(0001)-oriented β-Si3N4 capped with F and NH at respective areal densities of 6.0 and 6.0 per nm², etch step (*N)2SiF2 + HCl(g) → (*N)SiClF2 + *NH (HCl breaking the Si-N back bond; once the site has reacted with 1 HF; the site also has a dative bond to *NH2), 1.50 nm² cell; RPBE//r2SCAN+rVV10 (remark: not checked against measurements; other bonds change too); ΔE (separated reactants → product) -1.06 eV; ΔE_rxn (separated reactants → product, best site found) -0.98 eV